Calculated properties

Task: estimate the r2SCAN result for Cu_i migration in bulk 2H-WS2 (+1 charge state).
Answer: migration barrier (within the (0 0 1) plane) 0.47 eV

Task: estimate the r2SCAN result for the (111) surface of Li2PtIn [F-43m] (ending in Li over In).
Answer: work function 2.88 eV

Task: estimate the r2SCAN+rVV10 result for H5As3O10 [P-1].
Answer: exfoliation energy 35.0 meV/Å², exfoliation energy 64 meV/atom, exfoliation energy without relaxing the layer 56.4 meV/Å², layer ionisation energy 8.03 eV and layer electron affinity 3.52 eV

Task: estimate the HSE06 result for the (110) surface of AgPdGaO4 [Imma] (a half layer of Ag termination above 2 O, from the bulk band edges).
Answer: ionization energy 6.17 eV